Nb5Si (Cmmm) / DFT-r2SCAN / shear modulus: 41.4 GPa / Young's modulus: 115 GPa / Poisson ratio: 0.39 / density: 7.92 g/cm³ / hydrostatic bulk modulus: 180 GPa / universal anisotropy index: 3.5
tetragonal InTaRh$_{2}$ (No. 139) / DFT-r2SCAN / shear modulus: 78.4 GPa / Young's modulus: 211 GPa / Poisson ratio: 0.34 / density: 13 g/cm³ / hydrostatic bulk modulus: 222 GPa / universal anisotropy index: 1.1